Computed values

## gaseous Zn(CF3)2, name: bis(trifluoromethyl)zinc
binary-encounter-Bethe (BEB) theory on G0W0 levels//ωB97X-D3(BJ) results
remark: not checked against measurements
electron-impact total ionization cross section (TICS) at 12 eV: 0.0287 Å²
electron-impact total ionization cross section (TICS) at 15 eV: 0.299 Å²
electron-impact total ionization cross section (TICS) at 20 eV: 1.72 Å²
electron-impact total ionization cross section (TICS) at 30 eV: 5.49 Å²
electron-impact total ionization cross section (TICS) at 50 eV: 9.78 Å²
electron-impact total ionization cross section (TICS) at 70 eV: 11.7 Å²

## a-InGaZnO₄ obtained at a quenching rate of 270 K ps⁻¹, O atom (neighbours Ga at 1.85 Å (which has 2 O), Ga at 1.92 Å (5 O), In at 2.16 Å (6 O); 2.54 Å from the defect) at an O vacancy with one H 2.7 Å away (charge -1; as H on metal; the missing O was bonded to 1 In, 1 Ga and 1 Zn; the metals nearest to the vacant site are In at 1.3 Å, Ga at 1.6 Å, Zn at 2.7 Å, In at 3.1 Å and Ga at 3.4 Å)
r2SCAN ΔSCF results
remark: not checked against measurements; a learned potential made the glass; metals trap two of the electrons, and in HSE06 such forms are almost never as stable as charge +1; without the cell's charged background, about 0.2 eV higher per unit of positive charge
oxygen 1s core-level binding energy minus its mean value in the film without defects: 0.02 eV

## diffusion of the interstitial O along the Σ11 (113)[1-10] symmetric tilt grain boundary in L12 Al3Sc
DFT (PBEsol) results
remark: not checked against measurements
energy change on moving the defect from bulk Al₃Sc to the boundary (negative if energetically favourable): -1.06 eV

## aqueous [Sn(HPO4)(OH)3(H2O)2]⁻, octahedral, singlet, ligand bound by 1 phosphoryl O, protonated at phosphoryl O; ligand, in any protonation state: phosphate
B3LYP-D4/C-PCM with 12 explicit outer waters results
average distance from tin to the bound phosphoryl oxygen: 2.063 angstrom
mean tin–oxygen distance for coordinated OH⁻: 2.039 angstrom
Sn–water bond distance (avg.): 2.195 angstrom
count of donated hydrogen bonds to outer-sphere water: 5
number of H-bonds accepted by the solute from the outer waters: 8

## gas-phase reaction MoCp2 + Si(NH2)(OSiH3)3 → MoH(NHSi(OSiH3)3)Cp2, second reactant: a molecular model of an amino group on oxide; surface modeled: silicon oxynitride
r2SCAN-D4//ωB97X-D3(BJ) results
remark: not checked against measurements
molar reaction enthalpy ΔrH at T = 298 K: -101.0 kJ/mol

## titanium disilicide (TiSi₂) [Fddd, No. 70], Ar randomly substituted for Si, c = 6.2/100 per lattice site, or 9% relative to Si sites only, static ions, directional average
r2SCAN + Kubo-Greenwood on PBEsol geometries results
remark: many defects may have changed form on relaxing
residual resistivity ρ0: 145 μΩ-cm
ρ_res/c (c = defect concentration): 23 μΩ cm per % of sites

## wurtzite gallium mononitride [P6₃mc, No. 186], B dopant on a Ga site adjacent to a Mn dopant on a Ga site, charge -1, spin 5/2, about C1 symmetry, nucleus: Ga with 4 N at 1.91 to 1.96 Å, 3.2 Å from the atom with the most spin
HSE06 hybrid DFT results
⁶⁹Ga quadrupole coupling constant: -9.27 MHz
η_EFG: 0.18
spin density integrated over the atom's Voronoi cell: 0.006 electrons
site-projected net spin of s character (PAW sphere): 0.002 electrons
PAW-sphere p spin population of the atom: 0.002 electrons
d contribution to the site's PAW-sphere spin magnetisation: 0.002 electrons

## Cl-terminated Ge(110), reaction SiH3(g) + Cl* → SiH3Cl(g) (abstraction by a radical) at a surface Ge atom, slab model with a 1.36 nm² lateral cell
r2SCAN+rVV10 results
remark: not checked against measurements; includes the strain of a crowded layer
reaction energy ΔE, separated reactants → separated products: -1.53 eV
E_rxn with the gaseous product still adsorbed, relative to the separated reactants: -1.89 eV
desorption energy of the volatile product: 0.36 eV

## first transition state in the aqueous oxidation of the Si-C bond of Si(OH)F2-CH2SiH3 (a cluster model of SiC or SiCO) by H2SO5, 3 further explicit waters, etchant at 1 mol/L, its parts already together, multistep oxidation; at this point: Si-O forms and H transfer
ωB97M-V/SMD//B3LYP-D4 results
WBI(Si–C_leaving): 0.78
IAO partial charge of the central Si: 1.88 e
partial charge on the leaving carbon from intrinsic atomic orbital analysis: -1.13 e
WBI of the forming Si–O bond: 0.36

## pristine Ta(110), ordered monolayer of the thiol C11H22S (R-SH → RS* + ½ H2, R = undec-10-enyl), coverage 3.72 molecules nm⁻², 2 per surface cell
rev-vdW-DF2 results
remark: this kind of calculation missed its lab check; such changes were mostly too negative
Φ_coated − Φ_uncoated: -1.89 eV

## AlCl₂F adsorbed on the Al-terminated Ni₂Al₃(10-11) surface
RPBE//rev-vdW-DF2 results
remark: the same calculation in rev-vdW-DF2 missed its lab check on binding energies
Gibbs adsorption energy within the harmonic approximation at 200 °C and 10 Pa: -0.62 eV
Gibbs adsorption energy within the harmonic approximation at 300 °C and 10 Pa: -0.36 eV
Gibbs adsorption energy within the harmonic approximation at 400 °C and 10 Pa: -0.10 eV

## tantalum disilicide (TaSi₂) [P6₂22, No. 180], Ir hopping between interstitial positions
r2SCAN meta-GGA results
Bader charge of Ir in the lowest-energy configuration: -3.24 e
μ(Ir) in the lowest-energy state: 0 Bohr magnetons
defect-induced volume change upon relaxation, lowest-energy state: 23.2 Å3
shortest Ir–Si interatomic distance in the most stable configuration: 2.22 angstrom
shortest Ir–Ta interatomic distance in the most stable configuration: 2.75 angstrom

## transition state of the gas-phase reaction CoCp2 + C6H5OH → Co(OC6H5)Cp + CpH, doublet path; second reactant: a molecular model of a phenolic hydroxyl; surface modeled: an oxidised carbon mask, or a resist
ωB97X-D3(BJ) results
interatomic distance R(Co-C) of the cleaving bond: 2.17 angstrom
breaking-bond Co-C MBO: 0.89
interatomic distance R(H-O) of the cleaving bond: 1.29 angstrom
breaking-bond H-O MBO: 0.33
forming Co–O bond length: 1.90 angstrom
forming-bond Co-O Mayer BO: 0.50

## α-cristobalite SiO₂(101) with a single-silanol density of 4.9 nm⁻², band of the Si-O stretch of OH bonded to Si (mixed with the bend of OH bonded to Si; motion of the slab's own bonds; 5 modes per cell) at the reacting site before the step Hf-O-H* + AlMe3 → Hf-O-AlMe2* + CH4 (earlier: HfCl4 binds at O-H and loses Cl as HCl, then H2O replaces the grafted group's Cl with OH, releasing HCl (three times)), computational cell 1.6 nm² in area
rev-vdW-DF2 results
remark: such values missed their lab check in r2SCAN+rVV10
intensity-weighted mean harmonic frequency: 904 cm^-1

## cubic boron nitride, Mg interstitial, zero net charge
PBEsol (partly with r2SCAN force constants) + T-matrix and Boltzmann transport results
remark: the same calculation in r2SCAN missed its lab check; rough, as it's largely extrapolated to long waves; from a small supercell, whose images affect the defect strongly
phonon thermal conductivity at 300 K and a defect density of 1 × 10²¹ cm⁻³: 87.3 W m-1 K-1

## bare Pt(111) surface, reaction NH3 → NH2* + H* (dissociative adsorption), slab model with a 1.07 nm² lateral cell
rev-vdW-DF2//r2SCAN+rVV10 results
remark: not checked against measurements; its electronic state is in doubt
energy of adsorption before reaction, with negative values for bound states: -1.14 eV
E(product) − E(separated reactants): 0.09 eV
E(product, best site found) − E(separated reactants): -0.50 eV